Simulation summary

| Compound | System | Method | Remark | Result |
|---|---|---|---|---|
| uncovered (0001) face of ruthenium | C atom (bonded to O and Ru, and to 3 Ru of the surface; one of 2 alike) of intact adsorbed RuCpEt(CO)2, adsorbate coverage of 0.99 per nm² | RPBE ΔSCF on r2SCAN+rVV10 geometries | its lab check passed, but had no case like this; at best metastable, as a reacted form is lower | core-level C 1s binding energy (from the Fermi level, calibrated to one measured line) 285.32 eV |
| uncovered (110) face of molybdenum | C atom (bonded to 2 N, and to 3 Mo of the surface) of intact adsorbed 1,3-dimethylimidazol-2-ylidene, adsorbate coverage of 0.89 per nm² | PBEsol ΔSCF on r2SCAN+rVV10 geometries | its lab check passed, but had no case like this | core-level C 1s binding energy (from the Fermi level, calibrated to one measured line) 285.04 eV |
| α-cristobalite SiO2 (101) with silanol number α_OH = 4.9 nm⁻² (single silanols) | C atom (in C12H33N4Ti; bonded to 2 H, N and C; C-N 1.49 Å, C-C 1.52 Å) of reacted Ti(NEtMe)4 (turned into C12H33N4Ti (with H from the slab, on O)), adsorbate coverage of 0.61 per nm² | PBEsol ΔSCF on r2SCAN+rVV10 geometries | its lab check passed, but had no case like this; other products may be lower | core-level C 1s binding energy (from the vacuum level of the adsorbate-free surface, calibrated to one measured line) 291.27 eV |
| hydroxylated (-111) surface of monoclinic HfO2 with 2.3 terminal and 2.3 bridging OH groups per nm² | C atom (bonded to 3 H and C) of intact adsorbed Si(nPr)Cl3, adsorbate coverage of 0.76 per nm² | r2SCAN ΔSCF on r2SCAN+rVV10 geometries | its lab check passed, but had no case like this; at best metastable, as a reacted form is lower | core-level C 1s binding energy (from the vacuum level of the adsorbate-free surface, calibrated to one measured line) 289.92 eV |
| clean Si(100)-p(2×2) with buckled dimers | C atom (bonded to 2 H, C and Ga; C-C 1.53 Å, C-Ga 2.00 Å; one of 2 alike) of intact adsorbed GaEt3, adsorbate coverage of 0.85 per nm² | r2SCAN ΔSCF on r2SCAN+rVV10 geometries | its lab check passed, but had no case like this; at best metastable, as a reacted form is lower | core-level C 1s binding energy (from the vacuum level of the adsorbate-free surface, calibrated to one measured line) 288.07 eV |
| (0001)-oriented α-Al2O3 with its surface hydroxylated to 15.3 bridging OH per nm² | C atom (in C8H10O2Ru; bonded to 3 C and Ru; one of 2 alike) of the adsorbed product of the step Ru(dmbd)(CO)3 → Ru(dmbd)(CO)2* + CO (dmbd = 2,3-dimethylbutadiene), adsorbate coverage of 0.73 per nm² | PBEsol ΔSCF on r2SCAN+rVV10 geometries | its lab check passed, but had no case like this; the product may have lower forms | core-level C 1s binding energy (from the vacuum level of the adsorbate-free surface, calibrated to one measured line) 289.93 eV |